DFT (r2SCAN) run on CrMnO3 [Ibca, no. 73] finished: volume = 10.1 Å^3/atom
r²SCAN+rVV10 run on Ba2P4Si [I-42d, no. 122] finished: volumetric mass density = 3.93 g cm⁻³, signed distance to the hull of all other phases (positive above) = -24 meV per atom, cohesive energy = 4.32 eV per atom
hybrid DFT (HSE06) run on Br2SSr2 [P63mc, no. 186] finished: calculated band gap = 4.71 eV
r²SCAN+U run on Na2O3V [Fddd, no. 70] finished: largest atom-resolved magnetic moment = 0.82 Bohr magnetons, saturation magnetization = 0.18 T, energy of the lowest non-ferromagnetic order relative to the ferromagnetic state = 7 meV per magnetic atom
DFT (r2SCAN) run on Na2O6TcW [R3, no. 146] finished: net spin moment = 0.00 μB per atom
DFT (r2SCAN) run on B2BaO4 [R-3c, no. 167] finished: net spin moment = 0.00 μB per atom
hybrid DFT (HSE06) run on orthorhombic MnO3Y finished: HSE06 band gap reduction on ferromagnetic spin alignment = 0.80 eV, HSE06 electronic gap with all magnetic moments aligned parallel = 1.86 eV
DFT (r2SCAN) run on La2Hg3Zn [P6/mmm] finished: net spin moment = 0.05 μB per atom
DFT (r2SCAN) run on RbBe2PS [P3m1] finished: volumetric mass density = 2.97 g cm⁻³, signed distance to the hull of all other phases (positive above) = 98 meV per atom
DFT (PBE) run on Br2C2Mn3O6 [P-3, no. 147] finished: net spin moment = 0.38 μB per atom
r²SCAN+U run on Co3Li4O8 [P4132, no. 213] finished: net spin moment = 0.00 μB per atom
the learned potential PET-MAD, at its own relaxed structure and not DFT's run on KPbSb [P63mc] finished: volume after relaxation with a machine-learning potential only = 38.08 Å^3/atom, formation energy ΔEf predicted by a machine-learned interatomic potential (MLIP) for its own relaxed structure = -0.472 eV per atom, energy relative to competing phases after MLIP-only relaxation = -78 meV per atom
hybrid DFT (HSE06) run on Au2Br4Pb [P-1, no. 2] finished: calculated smallest direct gap = 1.94 eV
r²SCAN+U run on CrF3MoO3 [R3, no. 146] finished: shear modulus = 50 GPa, E-modulus = 99.2 GPa
DFT (r2SCAN) run on B4Co2CrMo3 [C2, no. 5] finished: enthalpy of formation = -0.40 eV per atom
DFT (PBE) run on Ag2Be3S4 [P-4m2] finished: net spin moment = 0.00 μB per atom